Within GFN1-xTB (tight binding), GaScB6N8 (Pmm2) (at 1 GPa) (remark: doubtful: it relaxed to a cell whose proportions differ from the given one's by over 8%) is found to have a V/N of 8.4 A^3/atom.